At the r2SCAN level, tetragonal MnCo$_2$Ga$_3$ [P4/mmm] (under biaxial strain of -1.2% in the (110) plane) shows a mean atomic volume of 12.1 Å³/atom. At the r2SCAN+rVV10 level, tetragonal Sr$_4$CoCuAg$_2$N$_2$ [I4/mmm] shows a net spin moment of 0.15 μB/atom. According to PBEsol, orthorhombic HfRuVN$_3$ [Imm2] has a formation energy from the elements of -0.84 eV per atom. At the r2SCAN level, tetragonal TaWO$_4$ [P$\bar{4}$2$_1$m] shows a mean density of states in a window of roughly ±0.4 eV centred on E$_F$ of 0.339 states/eV per atom.